First-principles data

Cu2AgY5 (I4/mcm), neutral antisite Cu on the Y sublattice (12-fold site), 32-atom supercell, referenced to the pure elements | PBEsol | formation enthalpy: 0.87 eV
Al2B5N7 (R3m), substitutional Zn on the B site (site 2 of 5), x_Zn = 20% | DD-PBE0 (remark: doubtful: the moment doesn't fit the electron count, so bands are partly filled on this k-mesh) | calculated width of the largest electronic gap close to E_F: 1.986 eV | calculated occupied-unoccupied gap: 0.000 eV | net spin magnetic moment per cell: 0.610 Bohr magnetons | largest local spin magnetic moment μ_spin: 0.455 Bohr magnetons